Crystal; Symmetry; System; Functional; Remark; Result; expt.
Cd2SSe; P-4m2; -1.5% biaxial strain in the (001) plane; PET-OMat-S (machine-learned potential); -; lowest ω_opt(Γ) (< 0 if imaginary) 46.34 1/cm; -
niobium pentoxide (Nb2O5); Cmmm; uniaxial strain ε = -2.4% along [100]; r2SCAN; -; theoretical bandgap 1.99 eV; Nb2O5 (phase not stated): band gap 3.4 eV (n-type)
zirconium germanate (ZrGeO4); P2_1/c; -; PBEsol; -; "transverse wave speed cT in a polycrystalline solid 4.264 km/s; θD from the mean sound velocity 637.0 K"; -
Al2 Fe1 Rh1; Fm-3m; -; PBEsol; doubtful; mean density of states in a window of roughly ±0.2 eV centred on EF 0.624 states/eV per atom; -
low cristobalite (silica); -; biaxially strained by +1.5% in the (001) plane; PBEsol; -; "lattice parameter a 5.122 Å; cell length c 7.079 Å; mass per unit volume 2.149 g/cm³; mean nearest-neighbour (NN) spacing 1.619 Å; minimum first-shell distance around Si 1.619 Å; longest Si–X distance (X = first-shell neighbor) 1.620 Å"; "unstrained SiO2 (cristobalite, P41212): density 2.3 g/cm³ (listed as specific gravity); unstrained SiO2 (α-cristobalite, P41212): a = 4.97, c = 6.93 Å (298 K)"
ordered GaP0.5Sb0.5; P-4m2; -; WC; doubtful: the gap is so narrow that the bands may be crossed or inverted; theoretical bandgap 0.03 eV; -
CsInTi2O6; P4/mmm; -; SevenNet-l3i5 (machine-learned potential); -; V/N 12.5 Å^3/atom; -
AgZn; P4/mmm; -; PBE; -; mean density of states in a window of roughly ±0.2 eV centred on EF 0.251 states/eV per atom; -